{"compound": "amorphous InGaZnO4 quenched at 3 K/ps", "system": "Zn atom (bonded to 3 O; to 4 O without the defect; 3.22 Å from the defect) at interstitial H (charge -1; as a hydroxyl; nearest metals Ga at 2.4 Å, Ga at 2.5 Å, Zn at 2.5 Å, Ga at 2.8 Å and In at 2.8 Å)", "method": "HSE06 on r²SCAN geometries", "remark": "such values missed their lab check; a learned potential made the glass; the structure isn't a minimum in HSE06; metals trap two of the electrons, and in HSE06 such forms are almost never as stable as charge +1; includes a lasting rearrangement of the glass", "⁶⁷Zn quadrupolar coupling constant C_Q [MHz]": 18.0}